Crystal; System; Theory; Remark; Lower limit of log10 of the uptake rate on H-terminated Si(110) over that on SiO2 (400 °C); Lower limit of log10 of the uptake rate on H-terminated Si(110) over that on SiO2 (500 °C); Lower limit of log10 of the uptake rate on H-terminated Si(110) over that on SiO2 (600 °C); Upper limit of log10 of the uptake rate on H-terminated Si(110) over that on SiO2 (400 °C); Upper limit of log10 of the uptake rate on H-terminated Si(110) over that on SiO2 (500 °C); Upper limit of log10 of the uptake rate on H-terminated Si(110) over that on SiO2 (600 °C)
Si(110), with one H on each top Si atom versus amorphous SiO2 with 4.1 OH per nm²; initial uptake of BCl3 with no inhibitor, precursor at 10 Pa; transition-state theory on rev-vdW-DF2//r2SCAN+rVV10 (no better than guessing on published processes); "this method missed its lab check on sticking probabilities; first steps on ideal surfaces, not a film's selectivity; one patch of a glass that a learned potential made; the limits are for a further step that takes 1 s or no time; the slab has a lower form; this approach missed its lab check on selectivity"; -14.5; -12.6; -11.1; -8.1; -7.0; -6.2